First-principles data

LC-ωPBE-D3(BJ)/SMD//B3LYP-D4 gives the aqueous cleavage of the Si-C bond of SiF3-CH3 (a cluster model of a low-k organosilicate) by F⁻ (2 further explicit waters, etchant at 1 mol/L, associative path) (remark: this method missed its lab check) a ΔGRC relative to isolated reactants (T = 25 °C) of 37.1 kJ mol⁻¹, a ΔG(separated reactants → intermediate adduct) at 25 °C of -14.4 kJ mol⁻¹, a Gibbs energy of the second transition state relative to the separated reactants (Si-O forms, Si-C breaks and H transfer, 25 °C) of 112.7 kJ/mol and a Gibbs free energy of the product complex relative to the separated reactants at 25 °C of -113.7 kJ mol⁻¹.

ωB97M-V/C-PCM//B3LYP-D4 gives aqueous Ga-N scission with F⁻ as the etching species (Ga(OH)₂(H₂O)-NHGa(OH)₂(H₂O) cluster for GaN) (3 added explicit waters, c(etchant) = 1 mol/L, via initial addition of the new group to the metal) (remark: this method missed its lab check; includes the metal's uptake of water; the metal may hold too few waters; forms with a further bridge, which can be much lower, were left out) a ΔGRC relative to isolated reactants (T = 25 °C) of 2.2 kJ mol⁻¹, a Gibbs free energy of the first transition state (Ga-F bond formation) relative to the separated reactants at 25 °C of 15.7 kJ mol⁻¹, a free energy at 25 °C of the intermediate with the bond unbroken and a new non-aqua ligand on the metal centre, relative to the isolated reactants of -24.7 kJ mol⁻¹, a G_rel(TS2) at 25 °C (Ga–N bond rupture, isolated reactants = 0) of 16.7 kJ mol⁻¹ and a Gibbs free energy of the product complex relative to the separated reactants at 25 °C of -38.3 kJ mol⁻¹.

PBE0-D3(BJ)/SMD//B3LYP-D4 gives the aqueous cleavage of the Sn-O bond of Sn(OH)3-OSn(OH)3 (a cluster model of SnO2) by acid hydrolysis with H3O⁺ (3 further explicit waters, etchant at 1 mol/L, hydrolysis) (remark: this method missed its lab check; includes the metal's uptake of water; the metal may hold too few waters; forms with a further bridge, which can be much lower, were left out) a ΔGRC relative to isolated reactants (T = 25 °C) of -64.4 kJ mol⁻¹, a G(TS) − ΣG(isolated reactants) for Sn–O bond cleavage at 25 °C of -21.1 kJ mol⁻¹ and a Gibbs free energy of the product complex relative to the separated reactants at 25 °C of -51.0 kJ mol⁻¹.

LC-ωPBE-D3(BJ)/SMD//B3LYP-D4 gives the reaction of the OH⁻ anion with SiH₃–GeH₃ (model compound for SiGe) that cleaves the Si–Ge linkage in water (associative pathway, 3 additional explicit waters, etchant concentration 1 mol/L) (remark: this method missed its lab check) a ΔGRC relative to isolated reactants (T = 25 °C) of 32.1 kJ mol⁻¹, a Gibbs free energy of the first transition state (Si-O bond formation) relative to the separated reactants at 25 °C of 58.7 kJ mol⁻¹, a Gibbs free energy of the first intermediate (adduct) relative to the separated reactants at 25 °C of 35.7 kJ mol⁻¹, a Gibbs energy of the 2nd intermediate with respect to the infinitely separated reactants at 25 °C (bond ruptured, new group attached to the centre) of 31.3 kJ mol⁻¹, a ΔG(separated reactants → H-transfer TS3) at 25 °C of 30.2 kJ mol⁻¹ and a Gibbs free energy of the product complex relative to the separated reactants at 25 °C of -59.0 kJ mol⁻¹.

DLPNO-CCSD(T)/CBS//B3LYP-D4 plus ωB97M-V/SMD solvation gives the aqueous cleavage of the Si-O bond of SiF2-O in the ring SiF2O(SiH2O) (a cluster model of strained SiO2) by HF (3 further explicit waters, etchant at 1 mol/L, associative path) (remark: this method missed its lab check) a ΔGRC relative to isolated reactants (T = 25 °C) of 34.3 kJ mol⁻¹, a Gibbs free energy of the first intermediate (adduct) relative to the separated reactants at 25 °C of -16.1 kJ mol⁻¹, a Gibbs energy at 25 °C of the 2nd TS (Si–F bond formation, 2 hydrogen transfers) minus that of the separated reactants of 20.6 kJ mol⁻¹, a second-intermediate free energy referenced to the free reactants (adduct, 25 °C) of -44.3 kJ mol⁻¹, an Int3 adduct free energy vs. free reactants (25 °C) of -52.1 kJ mol⁻¹ and a Gibbs free energy of TS3 (Si-O bond cleavage) relative to the separated reactants at 25 °C of -42.6 kJ mol⁻¹.

ωB97M-V/SMD//B3LYP-D4 predicts that the combined attack of H₃PO₄ and H₃O⁺ on a Si(OSiH₃)F₂-OSiH₃ cluster representing SiO₂ with Si–O bond rupture in aqueous medium (3 additional explicit water molecules, 1 M preassociated etchant, associative pathway) (remark: this method missed its lab check) has a ΔGRC relative to isolated reactants (T = 25 °C) of 23.7 kJ mol⁻¹, a Gibbs free energy of the first intermediate (adduct) relative to the separated reactants at 25 °C of 54.3 kJ mol⁻¹, a second-intermediate free energy referenced to the free reactants (adduct, 25 °C) of 47.9 kJ mol⁻¹, an Int3 adduct free energy vs. free reactants (25 °C) of 57.6 kJ mol⁻¹, a Gibbs free energy of TS3 (Si-O bond cleavage) relative to the separated reactants at 25 °C of 61.8 kJ mol⁻¹ and a Gibbs free energy of the product complex relative to the separated reactants at 25 °C of 40.6 kJ mol⁻¹.

ωB97M-V/SMD//B3LYP-D4 gives the oxidative attack of H₂O₂ on the Ga–As bond of the Ga(OH)₂(H₂O)–AsH₂ cluster model of GaAs in water (stepwise oxidative pathway, 1 M etchant, 3 added explicit waters) (remark: this method missed its lab check; includes the metal's uptake of water; the metal may hold too few waters) a ΔGRC relative to isolated reactants (T = 25 °C) of -1.9 kJ mol⁻¹, a Gibbs energy of the first intermediate relative to the separated reactants (with the bond whole and no new group other than water on the metal after the oxidant has split, 25 °C) of -244.2 kJ/mol, a Gibbs free energy change from the isolated reactants to the second transition state (involving 2 H transfers) at 25 °C of -241.6 kJ mol⁻¹, a Gibbs energy of the second intermediate relative to the separated reactants (with the bond whole and no new group other than water on the metal after the oxidant has split, 25 °C) of -273.6 kJ/mol, a Gibbs energy of the third transition state relative to the separated reactants (Ga-O forms and Ga-As breaks, 25 °C) of -251.8 kJ/mol and a Gibbs free energy of the product complex relative to the separated reactants at 25 °C of -312.3 kJ mol⁻¹.

ωB97M-V/SMD//B3LYP-D4 predicts that the breaking of the Si-N bond by F⁻(aq) in silicon nitride modeled as the cluster Si(NH₂)₂(OH)-NHSiH₃ (associative pathway, 3 additional explicit waters, etchant concentration 1 mol/L) (remark: this method missed its lab check) has a ΔGRC relative to isolated reactants (T = 25 °C) of 28.4 kJ mol⁻¹, a Gibbs free energy of the first transition state (Si-F bond formation) relative to the separated reactants at 25 °C of 49.3 kJ mol⁻¹, a Gibbs free energy of the first intermediate (adduct) relative to the separated reactants at 25 °C of 36.9 kJ mol⁻¹, a ΔG(separated reactants → TS2) at 25 °C (H transfer) of 71.6 kJ mol⁻¹, a second-intermediate free energy referenced to the free reactants (adduct, 25 °C) of 63.3 kJ mol⁻¹ and a Gibbs energy of the third activated complex (breaking of the Si-N bond and transfer of H) minus that of the separated reactants at 25 °C of 67.6 kJ mol⁻¹.

PBE0-D3(BJ)/SMD//B3LYP-D4 predicts that hydrolytic cleavage of the silicon–tin bond of the SiGeSn model compound SiH₂(OH)-SnH₃ by H2O in an aqueous medium (extra explicit H2O: 3, medium: pure water, mechanism: direct with no adduct) (remark: this method missed its lab check) has a ΔGRC relative to isolated reactants (T = 25 °C) of 10.6 kJ mol⁻¹, a Gibbs free energy of the first transition state (Si–O formation, Si–Sn cleavage and H transfer) relative to the separated reactants at 25 °C of 55.8 kJ mol⁻¹, a Gibbs free energy of the intermediate (bond cleaved, new group on the central atom) relative to the separated reactants at 25 °C of 17.4 kJ mol⁻¹, a ΔG(separated reactants → TS2) at 25 °C (H transfer) of 30.7 kJ mol⁻¹ and a Gibbs free energy of the product complex relative to the separated reactants at 25 °C of -56.6 kJ mol⁻¹.

ωB97M-V/SMD//B3LYP-D4 gives the cleavage of the Si–O bond by H₃PO₄ in water for the Si(OH)₂F-OSiH₃ cluster model of SiO₂ (associative pathway, 3 additional explicit waters, etchant concentration 1 mol/L) (remark: this method missed its lab check) a ΔGRC relative to isolated reactants (T = 25 °C) of 16.4 kJ mol⁻¹, a Gibbs free energy of the first transition state (Si-O bond formation) relative to the separated reactants at 25 °C of 37.1 kJ mol⁻¹, a ΔG(separated reactants → intermediate adduct) at 25 °C of 36.0 kJ mol⁻¹, a free energy of the second transition state (Si–O bond breaking and hydrogen transfer) with respect to the isolated reactants at 25 °C of 70.2 kJ mol⁻¹ and a Gibbs free energy of the product complex relative to the separated reactants at 25 °C of 25.5 kJ mol⁻¹.

r2SCAN-D4/SMD//B3LYP-D4 gives the aqueous cleavage of the Si-O bond of SiH(OSiH3)2-OSiH3 (a cluster model of hydrogen silsesquioxane) by water (helped by H3PO4) (3 further explicit waters, etchant at 1 mol/L, associative path) (remark: this method missed its lab check) a ΔGRC relative to isolated reactants (T = 25 °C) of 26.0 kJ mol⁻¹, a Gibbs free energy of the first transition state (Si-O bond formation) relative to the separated reactants at 25 °C of 69.3 kJ mol⁻¹, a ΔG(separated reactants → intermediate adduct) at 25 °C of 65.6 kJ mol⁻¹, a relative Gibbs energy of TS2 at 25 °C (Si-O cleavage and 2 H transfers, separated reactants set to zero) of 65.5 kJ mol⁻¹ and a Gibbs free energy of the product complex relative to the separated reactants at 25 °C of 23.8 kJ mol⁻¹.

ωB97M-V/C-PCM//B3LYP-D4 gives the aqueous cleavage of the Si-O bond of Si(OH)3-OH by HF (2 further explicit waters, etchant at 1 mol/L, associative path) (remark: this method missed its lab check) a ΔGRC relative to isolated reactants (T = 25 °C) of 25.5 kJ mol⁻¹, a Gibbs free energy of the first transition state (Si-F bond formation and 2 H transfers) relative to the separated reactants at 25 °C of 77.1 kJ mol⁻¹, a Gibbs free energy of the first intermediate (adduct) relative to the separated reactants at 25 °C of 63.8 kJ mol⁻¹, a second-intermediate free energy referenced to the free reactants (adduct, 25 °C) of 25.4 kJ mol⁻¹, a Gibbs free energy of TS3 (Si-O bond cleavage) relative to the separated reactants at 25 °C of 26.7 kJ mol⁻¹ and a Gibbs free energy of the product complex relative to the separated reactants at 25 °C of -2.7 kJ mol⁻¹.